DFT results

[r2SCAN meta-GGA] amorphous multicomponent oxide with In, Ga and Zn cations in a mole ratio of 3:2:1, O atom (bonded to 3 Ga at 1.87 to 1.90 Å), melt-quench model no. 7, without defects (remark: such values missed their lab check; a learned potential made the glass): ¹⁷O quadrupole coupling C_Q (eQV_zz/h) = 4.62 MHz, asymmetry parameter η of the electric field gradient tensor = 0.19
[HSE06 on r²SCAN geometries] amorphous In-Ga oxide (In:Ga = 1:5), O atom (bonded to 3 Ga; 3.14 Å from the defect) at an O vacancy (charge 0; the missing O was bonded to 3 Ga; nearest metals Ga at 1.4 Å, Ga at 1.7 Å, Ga at 2.1 Å, Ga at 3.1 Å and Ga at 3.6 Å) (remark: such values missed their lab check; a learned potential made the glass): ¹⁷O quadrupole coupling C_Q (eQV_zz/h) = 5.96 MHz